Calculated properties

Within r2SCAN+rVV10, LaO6TaTi (space group Cm, No. 8) (remark: without LO-TO splitting) is found to have a highest optical phonon frequency at Γ of 803 cm-1.